According to rev-vdW-DF2, an ordered monolayer of the carboxylic acid C19H38O2 (R-COOH → RCOO* + ½ H2, R = octadecyl) on clean (100) facet of ZrN (remark: this kind of calculation missed its lab check) has a SAM packing density with the lowest energy per adsorbate (3.18 vs 3.82 vs 4.77) of 3.82 molecules/nm².
According to r²SCAN+rVV10, the band of the bend of SiH bonded to Ge and two Si (2 modes per cell) beside the reacting site before the step SiH4(g) → SiH3* + H* (at two bonded surface atoms (bare Ge and bare Ge)) on H-terminated Si(110) (apart from the reaction site) (1.3 nm² cell) has a harmonic vibrational frequency of the band's lowest mode of 609 cm⁻¹ and a harmonic vibrational frequency of the band's highest mode of 639 cm⁻¹.
At the r²SCAN ΔSCF level, an O atom (neighbours Ga at 1.85 Å (which has 4 O), Ga at 1.90 Å (3 O), In at 2.16 Å (5 O); 2.93 Å from the defect) at an O vacancy (charge 0; the missing O was bonded to 1 In, 1 Ga and 1 Zn; nearest metals Ga at 1.6 Å, Zn at 1.6 Å, In at 1.9 Å, Ga at 3.5 Å and Ga at 3.6 Å) in a-InGaZnO<sub>4</sub> cooled at a rate of 3 × 10¹² K/s (remark: not checked against measurements; a learned potential made the glass) shows an E<sub>B</sub>(O 1s) − ⟨E<sub>B</sub>(O 1s, defect-free film)⟩ of 0.29 eV.
At the RPBE//rev-vdW-DF2 level, the reaction Ti(CH3)2Cp2* → Ti(CH3)2(Cp)* + (Cp)* on Si-terminated C54-TiSi2(111) precovered with 8.8 Si per nm² (1.82 nm² cell) (remark: the search may have missed a lower arrangement of the layer; it binds differently on the clean surface) shows a change in apparent activation energy relative to the clean surface, both measured from the gas phase of -0.03 eV.
At the DFT (r2SCAN) level, a Sc dopant on a Hf site paired with an Y dopant on a Hf site in monoclinic HfO<sub>2</sub> (charge 0) shows a net atomic charge from Bader analysis for one O atom 3.1 Å from the center of the defect of -1.35 e, a net atomic charge from Bader analysis for one O atom 3.6 Å from the center of the defect of -1.30 e, a net atomic charge from Bader analysis for one O atom 3.7 Å from the center of the defect of -1.30 e, a net atomic charge from Bader analysis for one O atom 3.8 Å from the center of the defect of -1.30 e, a net atomic charge from Bader analysis for one Hf atom 3.9 Å from the center of the defect of 2.65 e and a net atomic charge from Bader analysis for one O atom 4.3 Å from the center of the defect of -1.31 e.
At the r²SCAN+rVV10//rev-vdW-DF2 level, the decomposition of surface-bound HCOOH to surface-bound COOH and H on Mo(321) with 1.2 coadsorbed C<sub>6</sub>H<sub>6</sub> per nm² (1.67 nm² cell) (remark: the same calculation in rev-vdW-DF2 missed its lab check on clean surfaces' barriers) shows a barrier height from the adsorbed reactant to the transition state of 0.30 eV and a reverse reaction barrier with respect to separately adsorbed products of 0.98 eV.
At the DFT (PBEsol) level, an isolated Al adatom at an W-alloyed A-type step edge on Al(111) (W in alternate edge sites) (remark: the same calculation in r2SCAN+rVV10 missed its lab check on barriers; the adatom is metastable, as it's lower once it enters or rearranges the surface; the added element's arrangement is assumed) shows an E<sub>d</sub> on the upper terrace (hop mechanism) of 0.201 eV and a saddle-point energy for step descent by exchange relative to the terrace-diffusion saddle point of -0.091 eV.
At the hybrid DFT (HSE06) level, B on Si's site next to a vacancy of O in HfSiO4 in I41/amd (charge 0, spin 1/2, about Cs symmetry, nucleus: O with 1 Si at 1.63 Å and 2 Hf at 2.10 to 2.26 Å, 2.1 Å from the atom with the most spin) shows a p-orbital spin population in the atom's PAW sphere of 0.005 electrons.
At the r²SCAN on HSE06 geometries level, Ga on Al's site next to a vacancy of O in theta-Al2O3 in C2/m (charge +1, spin 1/2, on the Al site with 4 O at a mean 1.77 Å and the O site with 3 Al at a mean 1.83 Å, about Cs symmetry, nucleus: O with 1 Ga at 1.87 Å and 3 Al at 1.92 to 1.97 Å, 1.87 Å from the atom with the most spin) (remark: this charge is never the stable one) shows a C<sub>Q</sub>(¹⁷O) of -2.80 MHz and a net spin within the atom's Voronoi cell of 0.035 electrons.
According to r²SCAN ΔSCF on r²SCAN+rVV10 geometries, an N atom (in C9H17N2O3Zr; bonded to 2 C and Zr, and to Zr of the surface; one of 2 alike) of the adsorbed product of the step O-Zr(C5H5)(NMe2)2* + O3 → O-Zr(C5H5)(NMe2)(NMeCH2-OOOH)* (earlier: ZrCp(NMe2)3 binds at O-H and loses NMe2 as HNMe2) on hydroxylated monoclinic ZrO2(-111), with 4.5 bridging OH per nm² (coverage 0.75 per nm²) (remark: its lab check passed, but had no case like this; the product may have lower forms) has a binding energy E<sub>b</sub> of the nitrogen 1s level with respect to the vacuum level of the surface without adsorbates (calibrated to one measured line) of 402.72 eV.
At the HSE06 ΔSCF on r²SCAN+rVV10 geometries level, an F atom (in C4F5; bonded to C; F-C 1.37 Å) of reacted hexafluorobutadiene (split into C4F5 (on Mg and O) and F (on Mg)) on bare (100) face of MgO (coverage 0.71 per nm²) (remark: its lab check passed, but had no case like this; other products may be lower) shows a binding energy E<sub>b</sub> of the fluorine 1s level with respect to the vacuum level of the surface without adsorbates (calibrated to one measured line) of 691.24 eV.
At the r²SCAN on r²SCAN+rVV10 geometries level, reacted XeF2 (split into Xe (with no bond to the surface), F (on Ge) and F (on Si)) on Si0.5Ge0.5(100), with OH on each dimer's Si and H on its Ge, on alternate sides of the row (coverage 0.82 per nm²) (remark: one random arrangement of the alloy; other products may be lower) shows a change in vacuum level on adsorption (after minus before) of 0.23 eV.
According to r²SCAN with semicore states, an In atom (bonded to 5 O at 2.04 to 2.20 Å) in amorphous In-Ga-Zn-O (In:Ga:Zn = 3:1:1) (defect-free, quenched sample 6) (remark: such values missed their lab check, which had only other elements; a learned potential made the glass) has a QCC C_Q for In-115 of 358 MHz.
According to PW6B95-D3(BJ)//ωB97X-D3(BJ), the gas-phase MoOCl<sub>3</sub> + Zn(C<sub>2</sub>H<sub>5</sub>)<sub>2</sub> ligand-exchange product complex before dissociation into MoO(C<sub>2</sub>H<sub>5</sub>)Cl<sub>2</sub> and Zn(C<sub>2</sub>H<sub>5</sub>)Cl (doublet) (remark: not checked against measurements) has a relative enthalpy at 298 K (vs. separated reactants) of -157.7 kJ/mol.
According to hybrid DFT (HSE06), interstitial Co in zinc-blende InAs in F-43m (remark: a lower state may be missing; spin-orbit coupling matters here, and is left out; less sure for a partly filled d or f shell; a charge may not be stable; this method missed its lab check) has a (+/2+) double donor level above the valence band of 0.18 eV and a (+/2+) double donor level below the conduction band of 0.25 eV.
According to optB88-vdW//rev-vdW-DF2, the reaction (CH3)3CNH2* → CH3C(CH2)(CH3)NH2* + H* on Ir(111) precovered with 2.5 Me-amd per nm² (1.61 nm² cell, Me-amd: N,N'-dimethylacetamidinate) (remark: the same calculation in rev-vdW-DF2 missed its lab check on clean surfaces' barriers; the clean surface's cell may differ in width) has a change in apparent activation energy relative to the clean surface, both measured from the gas phase of 0.61 eV.
According to ωB97M-V/SMD//B3LYP-D4, the third transition state in the aqueous cleavage of the Si-As bond of SiH2(OH)-AsH2 (a cluster model of arsenic-doped silicon) by water (helped by NH3) (3 further explicit waters, etchant at 1 mol/L, associative path; at this point: H transfer) has an IAO net charge q(Si) of the central atom of 1.34 e and a q<sub>IAO</sub>(leaving As) of -0.39 e.
According to hybrid DFT (HSE06), an O atom (bonded to 1 Zn at 1.99 Å and 3 In at 2.10 to 2.27 Å; 0.2 Å from the defect's centre; 4.1 Å into the amorphous In3GaZn2O8 from the interface) at an O vacancy (charge +2; 4.0 Å into the amorphous In3GaZn2O8 from the interface) in a stack of a-HfO<sub>2</sub>/a-In<sub>3</sub>GaZn<sub>2</sub>O<sub>8</sub> stack (remark: one small model of the interface; atoms move off their sites; the defect has rebonded away from its first site) has an IAO partial charge on O in the ground state of -0.94 e.
According to HSE06 on r²SCAN geometries, an In atom (with a share of the trapped electrons; neighbours O at 2.09, 2.13 and 2.19 Å; nearest metal Zn at 2.59 Å; 1.83 Å from the defect) at an O vacancy (charge 0; the missing O was bonded to 2 In, 1 Ga and 1 Zn; nearest metals In at 1.8 Å, Zn at 1.9 Å, In at 2.3 Å, Zn at 3.2 Å and Ga at 3.2 Å) in amorphous In-Ga-Zn-O (In:Ga:Zn = 1:3:2) (remark: such values missed their lab check, which had only other elements; a learned potential made the glass; includes a lasting rearrangement of the glass; the sign means little, as η is near 1) has a QCC C_Q for In-115 of 344 MHz and an asymmetry parameter η of the electric field gradient tensor of 0.93.
According to RPBE//rev-vdW-DF2, AlCl2F adspecies on the Al termination of NiAl(100) (remark: the same calculation in rev-vdW-DF2 missed its lab check) has a ΔE<sub>ads</sub> (negative for stable adsorption) of -1.98 eV and an E<sub>form</sub> using solid Al and HCl, HF and H<sub>2</sub> gases as references of -5.09 eV.
At the rev-vdW-DF2 level, SiH3N(CH3)2 adsorbed on Si-terminated PtSi(011) (axes b < a < c) precovered with 3.8 CH3 per nm² (1.58 nm² cell) shows a minimum adsorbate–surface N–Si distance of 2.00 angstrom, a d_C–N of the adsorbed species of 1.50 angstrom, a d_N–Si of the adsorbed species of 1.85 angstrom and a longest Si-H bond length in the adsorbate of 1.50 angstrom.
At the r²SCAN+rVV10 level, the band of the skeletal bend at CH bonded to two C and N (mixed with the rock of CH3 bonded to C; the 2nd highest in wavenumber of 3 such; one mode per cell) at the reacting site after the step SiH3(NiPr2) → SiH3* + NiPr2* on pristine Ru(0001) (1.0 nm² cell) (remark: not checked against measurements; the product may have lower forms) shows an infrared intensity per cell for polarization perpendicular to the surface of 0.0 km/mol.
At the rev-vdW-DF2 level, the band of the Si-O stretch of OH bonded to Si (mixed with the motion of the slab's own bonds; the lower in wavenumber of 2 such; one mode per cell) at the reacting site before the step O-HfCl3* + N2H4 → O-HfCl2(NHNH2)* + HCl (earlier: HfCl4 binds at O-H and loses Cl as HCl) on SiO<sub>2</sub>(101) (α-cristobalite, 4.9 single silanols/nm²) (1.6 nm² cell) shows a d<sub>avg</sub> of the bonds involved in the stretching mode of 1.647 angstrom.
According to LAK on r²SCAN geometries, an O atom (bonded to 3 Ga; 3.56 Å from the defect) at an O vacancy holding one H (charge +1; as H on metal; the missing O was bonded to 3 Ga; nearest metals Ga at 1.8 Å, Ga at 2.1 Å, Ga at 2.9 Å, Ga at 3.1 Å and Ga at 3.7 Å) in a-GaZnO (Ga:Zn = 5:1) (remark: such values missed their lab check; a learned potential made the glass; includes a lasting rearrangement of the glass) has a ¹⁷O C_Q of 5.51 MHz.